Q: What does VASP (PBEsol with hybrid band edges) give for silicon containing 10^20.33 gallium atoms per cm³ and grown at 900 °C?
A: The log₁₀ of the free-hole density n_h in cm⁻³ is 20.32, the acceptor transition level relative to the VBM is 0.0431 eV, the common logarithm of the compensating charge per cubic centimetre is 18.34 and the chemical potential excess over saturation is 0.418 eV.

Q: What does r2SCAN+rVV10 give for LiTl3Cl6 (R-3)?
A: The magnetic moment is 0.0 μB per atom.

Task: estimate the r2SCAN meta-GGA result for rhombohedral CaUO4.
Answer: incompressibility 154 GPa

Q: What does PBE hop and exchange barriers with kinetic Monte Carlo give for homoepitaxial growth of Rh on Rh(100) at 530 K with a flux of 0.02 ML s⁻¹?
A: The atoms entering the seed layer via the exchange mechanism is 0.0 %.

Task: estimate the r2SCAN meta-GGA result for antiperovskite La3AlN (Pm-3m).
Answer: atomic volume 27 Å³ per atom

Q: What does r2SCAN+rVV10 give for orthorhombic BaLuInSe4 (barium lutetium indium selenide) (Pnma)?
A: The atomic volume is 27 Å³ per atom.

Q: What does r2SCAN meta-GGA give for the (010) surface of NiSb2 (Pnnm) (no spin)?
A: The work function Φ is 4.6 eV.

Task: estimate the r2SCAN+rVV10 result for tetragonal CaRuP (calcium ruthenium phosphide) (P4/nmm).
Answer: magnetic moment 0.0 μB per atom

Task: estimate the r2SCAN+rVV10 result for the (0001) facet of trigonal ThCu2P2 (thorium copper phosphide) (P-3m1).
Answer: valence band maximum below the vacuum level 4.5 eV

Q: What does HSE06 configuration-coordinate curves, with band edges from PBE+U shifted to HSE06 give for the Ca–P center in Al2Ga17In17N36 (layer thickness 8 nm)?
A: The nonradiative electron capture barrier is 0.136 eV.

Q: What does r2SCAN meta-GGA give for rhombohedral La2PaPO4 (R-3m)?
A: The mass density is 7.23 g cm⁻³ and the cohesive energy is 7.01 eV atom⁻¹.

Task: estimate the r2SCAN+rVV10 result for orthorhombic ordered K0.5Na2.5P (Immm).
Answer: mass density 1.57 g cm⁻³, energy relative to competing phases 65 meV/atom and cohesive energy 2.11 eV atom⁻¹

Task: estimate the r2SCAN meta-GGA result for hexagonal Pr3FeAl3Si2 (praseodymium iron aluminum silicide) (P-62m) (remark: 4f moments left out).
Answer: maximum magnetic moment on an individual atom 2.54 μB, net magnetization 0.00 T, abs(P(E_F)) 0.0 % and min(E_non-FM) − E_FM -232.8 meV per magnetic atom

Q: What does HSE06 hybrid DFT give for chalcopyrite ZnSiAs2 (I-42d)?
A: The enthalpy of formation is -0.3 eV atom⁻¹.
In experiments on it, the formation enthalpy is -92.9 kJ/mol.

Task: estimate the PBEsol barriers and modes in the five-frequency model result for Sn in Ag at 425 °C and −1.5 GPa (remark: positive pressure is hydrostatic tension).
Answer: log10 of the solute diffusion coefficient in cm²/s -14.28

Q: What does r2SCAN+rVV10 give for tetragonal Zn2GeS4 (I-42m)?
A: The atomic volume is 21 Å³ per atom.

Q: What does our DFT code (PBEsol) give for Si: silicon with 2 Pd and 1 H added, in charge state +1, structure 9ab816?
A: The energy difference ΔE with respect to the starting configuration is -0.31 eV.

Task: estimate the DFT (PBE) result for cubic Th-Sn compound Th4Sn3 (I-43d).
Answer: magnetic moment 0.0 μB per atom

Task: estimate the r2SCAN meta-GGA result for PdSeO4 (C2/c).
Answer: mass density 4.49 g cm⁻³, energy relative to competing phases 77 meV/atom and cohesive energy 3.55 eV atom⁻¹

Q: What does DFT (PBE) give for Ca3Ni5In (Imma)?
A: The atomic volume is 17 Å³ per atom.

Task: estimate the DFT (PBEsol) result for RaSr2TeO6 (R3).
Answer: magnetic moment 0.0 μB per atom

Task: estimate the r2SCAN+rVV10 result for Rb2NaHoCl6 (I4/m) (remark: 4f levels left out).
Answer: computed band-gap energy 6.0 eV

Q: What does r2SCAN meta-GGA give for rhombohedral Hf2TiSeS5 (R-3m)?
A: The magnetic moment is 0.0 μB per atom.

Q: What does the learned potential PET-MAD (on structures that it relaxed and DFT didn't) give for tetragonal K2Li4O3 (potassium lithium oxide) (I4/mmm) (ion: Li, by: vacancy)?
A: The Li vacancy migration barrier from a machine-learned potential is 0.26 eV.